First-principles data

α-aluminum oxide, Y-for-Al substitution paired with an O vacancy (Y_Al–V_O), q = -1, S = 1/2, approximately C1 symmetry | r²SCAN on HSE06 geometries | net spin on all the Al atoms: 0.38 electrons | net spin on all the O atoms: 0.25 electrons | net spin on all the Y atoms: 0.36 electrons